[r2SCAN+rVV10] otherwise uncovered (110) surface of GaP, reaction C2H5* → C2H5(g) (desorption of a radical) at a surface Ga atom, adjacent to a bare phosphorus site, in-plane cell area 1.25 nm²: length of the Ga-C bond before it breaks = 1.97 Å